1. LiF(100) [Fm-3m]/KBr(100) [Fm-3m] interface: r2SCAN+rVV10 ideal work of separation (W_sep) 0.219 J/m2, shortest nearest-neighbour distance across the interface 2.76 Å, interface dipole potential step ΔV 0.0354 eV
2. Fm-3m CaO(100) on I4/mmm Sr4As2O(001): r2SCAN+rVV10 ideal work of separation (W_sep) 0.650 J/m2, shortest nearest-neighbour distance across the interface 2.56 Å, interface dipole potential step ΔV -1.07 eV
3. Fd-3m LuRh2(100) on Pmc21 AlGaN2(100) [wurtzite (11-20)]: r2SCAN+rVV10 shortest nearest-neighbour distance across the interface 2.01 Å, interface dipole potential step ΔV -0.923 eV
4. CuSn2Zr6 [I4/mcm]: r2SCAN+rVV10 magnetization M 0.00 μ_B/atom
5. film of Li2S(110) [Fm-3m] on CsPbBr3(010) [Pnma], lattice match 2: r2SCAN+rVV10 with HSE06 band edges VBO (Li2S relative to CsPbBr3) -0.754 eV, CBO (Li2S relative to CsPbBr3) 1.90 eV
6. CuCl(110) [F-43m]/Bi4Ge3O12(110) [I-43d] interface: r2SCAN+rVV10 ideal work of separation (W_sep) 0.569 J/m2, shortest nearest-neighbour distance across the interface 1.82 Å, interface dipole potential step ΔV 0.155 eV
7. 1T-TaSe2/1L-WS2 contact: r2SCAN+rVV10 unrelaxed interfacial cleavage energy 0.297 J/m2, vertical separation dz at the interface 3.36 Å, contact work function 4.83 eV
8. TaS2(0001) [P63/mmc]/SrS(100) [Fm-3m] stack: r2SCAN+rVV10 with HSE06 band edges (remark: this method failed a lab check: a barrier's change between two metals on one substrate) n-type SBH 3.07 eV, p-type SBH 0.350 eV
9. LaOCl(001) [P4/nmm]/LaOS(111) [Cmce] interface, lattice match 2: r2SCAN+rVV10 ideal work of separation (W_sep) 0.339 J/m2, shortest nearest-neighbour distance across the interface 3.02 Å, interface dipole potential step ΔV 0.269 eV
10. CaO(100) [Fm-3m]/AlF3(01-12) [R-3c] interface: r2SCAN+rVV10 ideal work of separation (W_sep) 0.360 J/m2, shortest nearest-neighbour distance across the interface 2.39 Å, interface dipole potential step ΔV -0.0130 eV
11. P-6m2 WC(10-11) on Fd-3m Ge(110), fit 3: r2SCAN+rVV10 with HSE06 band edges (remark: this method failed a lab check: a barrier's change between two metals on one substrate) n-type SBH 0.676 eV, p-type SBH -0.00540 eV
12. C5V6 [P3112]: r2SCAN meta-GGA magnetization M 0.00 μ_B/atom